{"compound": "YbRh2Si2", "space_group": "I4/mmm, #139", "method": "r²SCAN", "average atomic basin volume of ytterbium from Bader analysis [Å3]": 15.0, "average atomic basin volume of rhodium from Bader analysis [Å3]": 19.0, "average atomic basin volume of silicon from Bader analysis [Å3]": 14.1}
{"compound": "Ba2LaCu5S6", "space_group": "C2/m, #12", "method": "r²SCAN", "average atomic basin volume of barium from Bader analysis [Å3]": 25.8, "average atomic basin volume of lanthanum from Bader analysis [Å3]": 20.2, "average atomic basin volume of copper from Bader analysis [Å3]": 13.4, "average atomic basin volume of sulfur from Bader analysis [Å3]": 25.6}
{"compound": "Ba2Cu3AgSb4", "space_group": "P-4m2", "method": "r²SCAN+rVV10", "average atomic basin volume of barium from Bader analysis [Å3]": 26.0, "average atomic basin volume of copper from Bader analysis [Å3]": 16.7, "average atomic basin volume of silver from Bader analysis [Å3]": 21.1, "average atomic basin volume of antimony from Bader analysis [Å3]": 29.4}
{"compound": "La3NSe2", "space_group": "C2/c, #15", "method": "r²SCAN+rVV10", "average atomic basin volume of lanthanum from Bader analysis [Å3]": 22.6, "average atomic basin volume of nitrogen from Bader analysis [Å3]": 18.9, "average atomic basin volume of selenium from Bader analysis [Å3]": 30.6}